vdW-DF run on Mo₃PtTe₂Se₆ [Pm] (remark: doubtful: it includes the strain energy of another functional's geometry) finished: mixing energy relative to PtMo₃Te₈ and PtMo₃Se₈ in the Pmm2 structure = -12.27 meV per atom